Simulation summary

ωB97X-D3(BJ) predicts that the activated complex in the gas-phase protolytic reaction between ZnCl2 and HI that yields ZnClI and HCl (singlet reaction channel) has an imaginary frequency magnitude of 637 cm⁻¹ and a q_Hirshfeld (first reactant fragment) of -0.04 e.
DFT-r2SCAN gives F trapped at a vacancy in Ir (Fm-3m) (F next to 9 Ir) (remark: rough, from a coarse k-mesh) an Ω_rel of -0.6 Å^3.
DFT-HSE06 predicts that Mn_Zn in ZnO (zinc oxide) (most stable geometry for each charge state) (remark: not checked against measurements) has an Ω_rel at q = 0 of 2.8 Å^3, a formation energy sensitivity to equibiaxial tensile strain in the (001) plane for the defect with charge 0, ∂E_form/∂ε of -30 meV/% and a strain derivative of the defect formation energy under uniaxial tension along [100], charge state 0 of -8 meV/%.
r²SCAN+rVV10//rev-vdW-DF2 predicts that CHCHCH adsorbed on the Al/Ni termination of NiAl(110) (remark: the same calculation in rev-vdW-DF2 missed its lab check) has a formation energy relative to CH4(g) and H2(g) of 3.94 eV.
rev-vdW-DF2 gives Ru(0001) with adsorbed cyclo-CCCH2CH2CH(O)CH a shortest O–Ru bond length between adsorbate and surface of 2.10 Å, a shortest C–Ru bond length between adsorbate and surface of 1.99 Å, a d(O–C) in the adsorbate of 1.46 Å and a longest C-C bond length in the adsorbate of 1.57 Å.
transition-state theory on RPBE//r²SCAN+rVV10 predicts that the etch step (*Si)(*SiH)2SiF + HCl(g) → (*Si)(*SiH)SiClF + *SiH2 (HCl breaking the Si-Si chain bond) on H/Si(110) at a coverage of one H on every top-layer Si atom (computational cell spanning 1.25 nm² in the surface plane) (remark: r2SCAN+rVV10 missed its lab check on barriers) has a decadic logarithm of the barrier-crossing frequency per vacant site in s⁻¹ from the gas at 1 Torr and 25 °C of -28.1, a decadic logarithm of the barrier-crossing frequency per vacant site in s⁻¹ from the gas at 1 Torr and 250 °C of -14.8 and a decadic logarithm of the barrier-crossing frequency per vacant site in s⁻¹ from the gas at 1 Torr and 600 °C of -7.5.
LAK on r²SCAN geometries predicts that an O atom (bonded to 1 In and 3 Zn; 3.16 Å from the defect) at an O vacancy holding one H (charge +1; as H on metal; the missing O was bonded to 1 In and 2 Zn; nearest metals In at 1.9 Å, Zn at 2.2 Å, Zn at 2.3 Å, Zn at 3.3 Å and In at 4.1 Å) in amorphous InGaZnO4 of low density (5.24 g/cm³) (remark: such values missed their lab check; a learned potential made the glass; includes a lasting rearrangement of the glass) has a ¹⁷O C_Q of 2.15 MHz.
DFT-r2SCAN gives h-BN-like Al0.67Sc0.33N with 16.7% Gd substitution on the cation sublattice, layers constrained to be planar (σ = 0, single SQS configuration, Al24Sc16Gd8N48) (remark: not checked against measurements) an energy above the wurtzite phase of 120.2 meV per formula unit.